{"formula": "ordered Si0.5Ge0.4Sn0.1", "sg": "No. 8", "case": "neutral point defect Sn_Ge (next to 2 Ge, 1 Si and 1 Sn), 30-site supercell", "xc": "r2SCAN", "mean outward NN displacement Δr around the defect [Å]": 0.130, "maximum displacement of a host atom from its unrelaxed position [Å]": 0.140}
{"formula": "ordered Ta0.5Nb0.5P", "sg": "No. 5", "case": "neutral point defect V_Ta (site 2 of 2), 36-site supercell", "xc": "r2SCAN", "mean outward NN displacement Δr around the defect [Å]": -0.015, "maximum displacement of a host atom from its unrelaxed position [Å]": 0.071}
{"formula": "V6MoFe", "sg": "P4/mmm", "case": "neutral V vacancy (site 1 of 3), 32-atom cell", "xc": "r2SCAN", "mean outward NN displacement Δr around the defect [Å]": -0.069, "maximum displacement of a host atom from its unrelaxed position [Å]": 0.072}
{"formula": "ZnSiO3", "sg": "No. 155", "case": "neutral point defect V_O (2-fold site), 40-site supercell", "xc": "r2SCAN", "mean outward NN displacement Δr around the defect [Å]": 0.138, "maximum displacement of a host atom from its unrelaxed position [Å]": 0.281}
{"formula": "Sc2IrBiO8", "sg": "Cmmm", "case": "neutral Ir-on-Sc antisite, 24-atom cell", "xc": "r2SCAN", "remark": "not the ground state", "mean outward NN displacement Δr around the defect [Å]": -0.075, "maximum displacement of a host atom from its unrelaxed position [Å]": 0.110}
{"formula": "magnesium silver titanium selenide (MgAg2TiSe4)", "sg": "No. 82", "case": "neutral point defect Ag_Ti, 32-site supercell", "xc": "r2SCAN", "mean outward NN displacement Δr around the defect [Å]": 0.136, "maximum displacement of a host atom from its unrelaxed position [Å]": 0.157}
{"formula": "ZrTiSi2Se2", "sg": "P4mm", "case": "neutral Zr vacancy, 48-atom cell", "xc": "r2SCAN", "mean outward NN displacement Δr around the defect [Å]": -0.021, "maximum displacement of a host atom from its unrelaxed position [Å]": 0.063}
{"formula": "K3ReC4N4O2", "sg": "No. 2", "case": "neutral point defect V_O, 28-site supercell", "xc": "HSE06", "mean outward NN displacement Δr around the defect [Å]": 0.499, "maximum displacement of a host atom from its unrelaxed position [Å]": 1.413}
{"formula": "K4H3F", "sg": "No. 139", "case": "neutral point defect V_K (next to 2 F and 4 H), 32-site supercell", "xc": "r2SCAN", "mean outward NN displacement Δr around the defect [Å]": 0.185, "maximum displacement of a host atom from its unrelaxed position [Å]": 0.230}
{"formula": "Y-Fe-Co-Ni compound Y3Fe2Co6Ni", "sg": "No. 12", "case": "neutral point defect Y_Co, 36-site supercell", "xc": "r2SCAN", "mean outward NN displacement Δr around the defect [Å]": 0.148, "maximum displacement of a host atom from its unrelaxed position [Å]": 0.260}
{"formula": "yttrium indium oxide (Y9In3O2)", "sg": "No. 164", "case": "neutral point defect V_Y (14-fold site), 28-site supercell", "xc": "r2SCAN", "mean outward NN displacement Δr around the defect [Å]": 0.182, "maximum displacement of a host atom from its unrelaxed position [Å]": 0.248}
{"formula": "Sr2CaGa2Ge2", "sg": "Immm", "case": "neutral Ca vacancy, 35-atom cell", "xc": "r2SCAN", "mean outward NN displacement Δr around the defect [Å]": 0.034, "maximum displacement of a host atom from its unrelaxed position [Å]": 0.114}
{"formula": "strontium magnesium germanide (SrMg4Ge3)", "sg": "No. 123", "case": "neutral point defect V_Mg, 32-site supercell", "xc": "r2SCAN", "mean outward NN displacement Δr around the defect [Å]": 0.023, "maximum displacement of a host atom from its unrelaxed position [Å]": 0.178}
{"formula": "Mg-Ag-Zn compound Mg5AgZn2", "sg": "No. 69", "case": "neutral point defect V_Mg (14-fold site), 32-site supercell", "xc": "r2SCAN", "mean outward NN displacement Δr around the defect [Å]": -0.038, "maximum displacement of a host atom from its unrelaxed position [Å]": 0.163}
{"formula": "ordered In0.4Ga0.6P0.2Sb0.8", "sg": "No. 8", "case": "neutral point defect V_Sb (next to 3 Ga and 1 In), 30-site supercell", "xc": "r2SCAN", "mean outward NN displacement Δr around the defect [Å]": -0.713, "maximum displacement of a host atom from its unrelaxed position [Å]": 2.869}
{"formula": "Hf-Ir-Cu compound HfIrCu4", "sg": "No. 216", "case": "neutral point defect V_Cu, 24-site supercell", "xc": "r2SCAN", "mean outward NN displacement Δr around the defect [Å]": -0.090, "maximum displacement of a host atom from its unrelaxed position [Å]": 0.108}
{"formula": "In7P2As2Sb3", "sg": "No. 1", "case": "neutral point defect V_In (site 6 of 7), 28-site supercell", "xc": "r2SCAN", "mean outward NN displacement Δr around the defect [Å]": -0.374, "maximum displacement of a host atom from its unrelaxed position [Å]": 0.460}
{"formula": "ordered SrPd2Ga1.5Al0.5", "sg": "No. 115", "case": "neutral point defect Pd_Ga (4-fold site), 40-site supercell", "xc": "r2SCAN", "mean outward NN displacement Δr around the defect [Å]": 0.121, "maximum displacement of a host atom from its unrelaxed position [Å]": 0.122}
{"formula": "Ti2Ir2CoCuAl2", "sg": "P-4m2", "case": "neutral Cu-on-Al antisite, 32-atom cell", "xc": "r2SCAN", "mean outward NN displacement Δr around the defect [Å]": 0.022, "maximum displacement of a host atom from its unrelaxed position [Å]": 0.054}
{"formula": "HfCuGaAl", "sg": "Pmmm", "case": "neutral Cu-on-Ga antisite, 32-atom cell", "xc": "r2SCAN", "mean outward NN displacement Δr around the defect [Å]": -0.041, "maximum displacement of a host atom from its unrelaxed position [Å]": 0.121}
{"formula": "Pd4Bi3", "sg": "I4/mmm", "case": "neutral Pd vacancy (14-fold site), 35-atom cell", "xc": "r2SCAN", "mean outward NN displacement Δr around the defect [Å]": -0.004, "maximum displacement of a host atom from its unrelaxed position [Å]": 0.115}
{"formula": "La-Pd-Ag-Sn compound LaPdAgSn2", "sg": "No. 129", "case": "neutral point defect V_Sn (4-fold site), 30-site supercell", "xc": "r2SCAN", "mean outward NN displacement Δr around the defect [Å]": -0.043, "maximum displacement of a host atom from its unrelaxed position [Å]": 0.081}
{"formula": "Cs4BeP2", "sg": "R-3m", "case": "neutral Cs vacancy (11-fold site), 28-atom cell", "xc": "r2SCAN", "mean outward NN displacement Δr around the defect [Å]": -0.074, "maximum displacement of a host atom from its unrelaxed position [Å]": 0.317}
{"formula": "silver rhodium fluoride (AgRhF5)", "sg": "No. 15", "case": "neutral point defect V_F (site 3 of 3), 28-site supercell", "xc": "r2SCAN", "mean outward NN displacement Δr around the defect [Å]": -0.085, "maximum displacement of a host atom from its unrelaxed position [Å]": 1.109}